Computed values

We ran DFT-r2SCAN on hexagonal Ge1 N2 Zr3 in P6₃/mmc and found that its 300 K resistivity of 8-nm-wide square nanowires from r2SCAN, corrected for spin-orbit interaction where applicable is 52.2 μΩ cm, its Drude relaxation time at 300 K (r2SCAN, with any spin-orbit correction) is 7.6 fs, its ρph(77 K) from Ziman's resistivity formula is 4.82 μΩ cm, its ωp (r2SCAN + SOC correction, if any) is 4.16 eV, its d ln ρe-ph/dT at T = 300 K (r2SCAN, SOC-corrected where applicable) is 0.399 % per K and its resistivity along the most resistive direction divided by that along the least resistive (r²SCAN, any spin-orbit correction included) is 1.07.

When Ni7Al in I4/mmm (gap: HSE06) is calculated with PBEsol, with independent particles, the thickness for OD 3 at 193 nm is 56 nm, the n (film, λ = 193 nm) is 1.35 and the k (film, λ = 193 nm) is 1.97.

When orthorhombic Ba1 Ge2 O5 in Cmce (temperature: 600, bands: hse06, doping: 19) is calculated with Boltzmann transport at a constant relaxation time (r2SCAN's bands fitted to HSE06's, with spin-orbit coupling), the Seebeck coefficient at 600 K and a hole concentration of 10¹⁹ cm⁻³ in the constant relaxation time approximation is 535 μV K⁻¹, the m*_cond (10¹⁹ holes/cm³, 600 K) is 3.18 m_0, the Fermi surface complexity factor at a hole concentration of 10¹⁹ cm⁻³ and 600 K is 1.0, the peak thermoelectric power factor (PF) for holes at 600 K with a constant relaxation time of 10 fs is 17.2 μW/(cm K²), the p-type PF_max (best axis, 600 K, τ = 10 fs) is 40.0 μW/(cm K²) and the p-type PF_best/PF_worst at 600 K and the optimal doping for the best axis is 209.7.

When KCrV2O7 in P2/c is calculated with r2SCAN+U, the phonon mean free path at 50% cumulative lattice thermal conductivity at 300 K (BTE, r2SCAN+U) is 18.7 nm and the r2SCAN+U BTE 4ph share of heat-carrying phonon scattering at T = 300 K is 12.3 %.

We ran HSE06 with spin-orbit coupling where it matters, averaged at 300 K, over all directions on defect chalcopyrite HgAl₂Te₄ and found that its ⟨mh*⟩ (HSE06) is 0.58 m_0.

We ran DFT-r2SCAN on cubic Mo1 Si1 in P2₁3 and found that its density is 7.18 g cm⁻³, its energy above the convex hull of competing phases is 106 meV per atom, its cohesive energy is 5.46 eV atom⁻¹ and its N(EF) is 0.61 per eV per atom.

We ran DFT-r2SCAN on trigonal O1 Sc6 Sn2 in P-3m1 and found that its bulk modulus is 85 GPa.

When hexagonal H1 I1 S1 Sr1 in P6₃mc is calculated with HSE06+D3, the calculated lowest direct bandgap is 4.81 eV, the density is 3.65 g cm⁻³ and the energy above the convex hull of competing phases is 3 meV per atom.

We ran DFT-r2SCAN on triclinic O4 Rb4 Sn1 in P-1 and found that its density is 4.29 g cm⁻³, its energy above the convex hull of competing phases is -77 meV per atom and its cohesive energy is 3.58 eV atom⁻¹.

We ran DFT-HSE06 on trigonal Ca4 Nb2 O9 in P-3c1 and found that its volume per atom is 13.4 Å3/atom.

When orthorhombic Hf1 I1 Se1 in Pmmn (scheme: MBD-FI, parts: layers) is calculated with the tool for HSE06 with many-body dispersion, the HSE06 exfoliation energy without dispersion correction is -2.5 meV/Å^2.

When BaCuCl3 in Cmcm (temperature: 900, bands: hse06, carriers: electrons, doping: 19) is calculated with strained cells' stresses (r2SCAN+rVV10), the input longitudinal modulus for the AMSET calculation is 53 GPa.

We ran Boltzmann equation in r2SCAN, with W's mass set to 92.9 on cubic Ba2 O6 W1 Zn1 in Fm-3m (temperature: 300, mass of: W, mass: 92.9) and found that its share of κ_lat due to interband phonon tunnelling at 300 K (r2SCAN, Boltzmann equation, mass substitution on one element) is 8.00 %, its four-phonon scattering fraction for heat-carrying modes at 300 K from the Boltzmann transport equation with r2SCAN and an altered atomic mass for one element is 11.6 %, its Λ50 at 300 K (phonon BTE, r2SCAN, mass of one element changed) is 11.5 nm, its a-axis lattice thermal conductivity κ_lat at 300 K with mass substitution on one element (r2SCAN, phonon BTE) is 4.31 W m-1 K-1, its κl,b (300 K, BTE, r2SCAN, mass substitution on one element) is 4.31 W m-1 K-1 and its phonon thermal conductivity in the c direction at 300 K from the BTE with r2SCAN force constants and one element assigned a different mass is 4.31 W m-1 K-1.

We ran DFT-r2SCAN on tetragonal Bi1 Ni2 Sc5 in I4/mcm (remark: the magnetic order is undecided) and found that its magnetization M is 0.14 Bohr magnetons per atom.

When CuZn2AlTe4 in I-42m is calculated with DFT-r2SCAN, the κ_lat along the a axis at 300 K from the phonon Boltzmann equation in r2SCAN is 11.29 W m-1 K-1, the BTE-calculated b-direction phonon thermal conductivity κph at 300 K in r2SCAN is 11.29 W m-1 K-1, the lattice contribution to the c-axis thermal conductivity at 300 K from Boltzmann transport theory at the r2SCAN level is 11.22 W m-1 K-1, the thermal-conductivity-weighted median phonon mean free path at 300 K from r2SCAN BTE calculations is 203.5 nm, the mean κ_lat at 300 K with no phonon–isotope scattering (r2SCAN phonon BTE) is 11.55 W m-1 K-1 and the 4-phonon to total scattering rate ratio for heat-carrying modes (phonon BTE, r2SCAN, 300 K) is 15.1 %.

We ran PBEsol with the coupling to phonons on rock-salt ScSe in Fm-3m and found that its linear specific heat coefficient is 5.32 mJ/(mol K²).

We ran DFT-r2SCAN on tetragonal Si1 Tc2 in I4/mmm and found that its minimum Grüneisen parameter of zone-center modes above 50 cm⁻¹ is 1.89, its Gruneisen parameter of the highest-frequency Gamma-point phonon is 2.22, its dω/dP of the highest-frequency Γ-point mode is 2.56 cm⁻¹ per GPa, its ω_max(Γ) without LO-TO splitting is 340 1/cm, its Raman pressure coefficient ∂ω/∂p (highest-frequency Raman line) is 1.91 cm⁻¹ per GPa and its B (hydrostatic compression) is 296 GPa.

When monoclinic Cu1 Ga3 Tb3 in C2/m is calculated with DFT-r2SCAN, the Drude plasma frequency calculated with r2SCAN is 2.28 eV, the r2SCAN resistivity of a square wire of width 8 nm at 300 K is 72.8 μΩ cm, the ρph(77 K) from Ziman's resistivity formula is 17.07 μΩ cm, the r2SCAN Drude scattering time τ at 300 K is 10.8 fs, the temperature coefficient of the phonon-limited resistivity at 300 K in r2SCAN is 0.348 % per K and the r2SCAN electrical resistivity anisotropy ratio (max/min) is 2.76.

When rhombohedral O3 Rb2 Sn2 in R-3m is calculated with DFT-HSE06, the calculated Eg is 1.79 eV.

We ran r2SCAN+rVV10 on Nd2HgO4 in C2/m (remark: 4f moments left out) and found that its magnetization M is 0.00 Bohr magnetons per atom.

We ran DFT-r2SCAN on γ-Nb₄N₃ and found that its lowest principal resistivity ρ_min at 300 K (phonon scattering only) is 33.17 μΩ cm.

We ran DFT-r2SCAN on Cu4(SO4)Te in P213 and found that its bulk modulus is 59 GPa.

We ran DFT-HSE06 on orthorhombic O4 Si1 Zn2 in Pnma and found that its enthalpy of formation is -2.10 eV atom⁻¹. As measured, O4 Si1 Zn2 (R-3) has a formation enthalpy of -391.3 kcal/mol (298 K).

We ran DFT-r2SCAN on trigonal Br6 Na3 Sc1 in P-31c and found that its κ_lat along the a axis at 300 K from the phonon Boltzmann equation in r2SCAN is 0.46 W m-1 K-1, its BTE-calculated b-direction phonon thermal conductivity κph at 300 K in r2SCAN is 0.46 W m-1 K-1, its lattice contribution to the c-axis thermal conductivity at 300 K from Boltzmann transport theory at the r2SCAN level is 0.58 W m-1 K-1, its thermal-conductivity-weighted median phonon mean free path at 300 K from r2SCAN BTE calculations is 12.1 nm, its mean κ_lat at 300 K with no phonon–isotope scattering (r2SCAN phonon BTE) is 0.50 W m-1 K-1 and its 4-phonon to total scattering rate ratio for heat-carrying modes (phonon BTE, r2SCAN, 300 K) is 17.0 %.

We ran DFT-HSE06 on monoclinic Hf3 O8 Sn1 in P2 and found that its calculated lowest direct bandgap is 5.65 eV, its density is 8.90 g cm⁻³ and its energy above the convex hull of competing phases is 31 meV per atom.

When skutterudite CeRu₄As₁₂ is calculated with DFT-r2SCAN, the maximum on-site magnetic moment is 0.82 μ_B, the μ_0M_s is 0.00 T, the magnitude of the spin polarization at the Fermi level is 0.00 % and the FM stabilisation energy against the most favourable competing order is -27 meV per magnetic atom.

When Rh4Ge3As in Pm is calculated with a learned potential, harmonic, on a structure that the potential relaxed and DFT didn't, the frequency of the softest zone-centre optic mode with a machine-learning interatomic potential (negative when imaginary) is 99 1/cm, the highest Γ-point phonon frequency without LO-TO splitting (machine-learning potential) is 276 1/cm, the MLIP-predicted frequency of the softest cell-doubling mode (negative for an unstable mode) is 52 1/cm, the wavenumber of the largest imaginary mode from a machine-learned force field (written as negative, 0 if absent) is 0 1/cm, the highest phonon wavenumber calculated with a machine-learning force field is 285 1/cm and the MLIP-predicted mean phonon wavenumber is 180 1/cm.

When the (150) surface of Zr3Ag4Zn2 in Cccm is calculated with r2SCAN+rVV10, the surface formation energy is 2.02 J/m^2.

We ran DFT-r2SCAN on the (221) surface of A15 Mo3Al in Pm-3n and found that its vacuum work function is 4.14 eV.

We ran DFT-r2SCAN on tetragonal Ga2 Ge1 Te1 in I-42d and found that its e-ph coupling parameter for 0.05 doped holes per atom using the r²SCAN functional is 0.284, its logarithmic average phonon frequency ω_log at 0.05 holes per atom in r2SCAN is 14.1 meV, its anisotropic Tc at a doping of 0.05 holes per atom (r2SCAN) is 0.0 K and its SC transition temperature (r2SCAN, hole-doped, 0.05 h⁺/atom) is 0.0 K.

We ran DFT-r2SCAN on rhombohedral Ba3 Mn2 O8 in R-3m (temperature: 100, grain: 150) and found that its 4-phonon to total scattering rate ratio for heat-carrying modes (phonon BTE, r2SCAN, 100 K) is 24.6 % and its thermal-conductivity-weighted median phonon mean free path at 100 K from r2SCAN BTE calculations is 22.5 nm.

We ran DFT-r2SCAN on the (110) cubic Cu4 In1 Y1 surface in F-43m and found that its vacuum work function is 4.15 eV.